First-principles data

Fe<sub>9</sub>Co<sub>7</sub> (Pm-3m, no. 221), Ga<sub>i</sub> by DFT (r2SCAN) → change in cell volume induced by one extra gallium atom 22.5 Å^3, change in total magnetic moment of the cell on adding one Ga atom -1.21 μ_B
Na<sub>2</sub>SrMnV<sub>2</sub>O<sub>8</sub> (P2<sub>1</sub>/c, no. 14), Ga<sub>i</sub> by r2SCAN+U → change in cell volume induced by one extra gallium atom 14.1 Å^3, change in total magnetic moment of the cell on adding one Ga atom 1 μ_B
Ni<sub>8</sub>Pd<sub>3</sub>As<sub>4</sub> (Fm-3m, no. 225), Ga<sub>i</sub> by DFT (r2SCAN) → change in cell volume induced by one extra gallium atom 24.4 Å^3, change in total magnetic moment of the cell on adding one Ga atom 0.00 μ_B
YZr<sub>3</sub>N<sub>4</sub> (Pm-3m, no. 221), Ga<sub>i</sub> by DFT (r2SCAN) (remark: with one N atom pushed out of its site) → change in cell volume induced by one extra gallium atom 27.2 Å^3